DFT results

When a surface Ti atom (bonded to 5 O, and to Cl of the adsorbate; 0.8 Å below the adsorbate-free surface's top heavy atom; one of 2 alike) beside intact adsorbed SiH2Cl2 on TiO2(101) (anatase, clean surface) (adsorbed at a surface density of 0.86 × 10¹⁴ per cm²) is calculated with PBEsol ΔSCF on r2SCAN+rVV10 geometries (remark: its lab check passed, but had no case like this; at best metastable, as a reacted form is lower; less sure for a transition metal in a compound), the Ti 2p3/2 binding energy shift relative to the substrate peak is -0.10 eV. We ran PBEsol ΔSCF on r2SCAN+rVV10 geometries on a surface Ti atom (bonded to 5 N, and to O of the adsorbate; 0.2 Å above the adsorbate-free surface's top heavy atom) beside the adsorbed product of the step Ti(OiPr)4 → Ti(OiPr)3* + OiPr* on clean TiN(100) slab (adsorbed at a surface density of 0.86 × 10¹⁴ per cm²) (remark: its lab check passed, but had no case like this; not fully relaxed in its magnetic state; the product may have lower forms) and found that its Ti 2p3/2 binding energy shift relative to the substrate peak is 0.51 eV.